DFT (r2SCAN) run on Sc8Si5C in I-4, No. 82 (remark: doubtful: the cell and its end members may not have kept one structure) finished: mixing energy relative to Sc4C3 and Sc4Si3 in the I-43d structure = 81.66 meV per atom